{"compound": "Ir-Rh-Ni compound Ir4Rh5Ni", "space_group": "#123", "method": "hybrid DFT (HSE06)", "remark": "doubtful: it includes the strain energy of another functional's geometry", "formation enthalpy [eV atom⁻¹]": 0.0}